Computed values

1. formation of SiH2CH3* and H* from SiH3CH3* on the Ni/Si-terminated NiSi(111) slab with PF3 preadsorbed at a surface density of 2.6 nm⁻², A = 1.16 nm²: optB88-vdW//rev-vdW-DF2 (remark: the same calculation in rev-vdW-DF2 missed its lab check on clean surfaces' barriers; the layer rearranges into a higher form than its reference, and a lower one may exist) E_a,rev (from separately adsorbed products) 1.71 eV